formula	system	method	remark	quadrupole coupling C_Q of ⁷¹Ga [MHz]
low-density amorphous InGaZnO4 (4.75 g/cm³)	Ga atom (bonded to 4 O; 3.18 Å from the defect) at interstitial H (charge -1; as H on metal; nearest metals Ga at 1.5 Å, Ga at 3.2 Å and In at 4.0 Å)	LAK on r²SCAN geometries	such values missed their lab check; a learned potential made the glass; usually not the lowest form at this charge	-14.3